Simulation summary

## V_O–2H complex near the interface of a-Al2O3 on a-InGaZnO4, 1.2 Å deep in a-Al2O3, measured from interface 1
HSE06 hybrid DFT results
remark: one site in one model; includes a wider rearrangement of the stack; a lower structure may be missing; the passivant doesn't stay bonded at the defect; its depth differs with its charge; not checked against measurements
EB (bound if positive) relative to 2 separate interstitial H atoms at 5.2 Å in a-Al2O3, for EF = E_CBM(a-InGaZnO4): -0.42 eV